Calculations on K<sub>3</sub>MgH<sub>5</sub> (I4/mcm) with r²SCAN yield a computed smallest direct gap of 3.87 eV.

Calculations on Ni<sub>4</sub>Pt<sub>5</sub> (P1) with r²SCAN yield a 3d-projected electron count per Ni site in the occupied bands of 8.7, a nickel 3d band centre (filled states only, Fermi level at zero) of -2.23 eV, a 5d-projected electron count per Pt site in the occupied bands of 9.0 and a platinum 5d band centre (filled states only, Fermi level at zero) of -3.69 eV.

With r2SCAN+U, we obtain for Ca<sub>3</sub>Co<sub>2</sub>Si<sub>4</sub>O<sub>14</sub> (Cm) a distance between the nearest silicon and oxygen atoms of 1.58 Å, a distance between the nearest cobalt and oxygen atoms of 1.82 Å and a distance between the nearest calcium and oxygen atoms of 2.34 Å.

With r²SCAN, we obtain for Ca2AgSn3 (Cm) an EFG tensor eigenvalue V<sub>zz</sub> for Ag of -1.62 ×10²¹ V/m² and an Ag-site field-gradient asymmetry parameter of 0.93.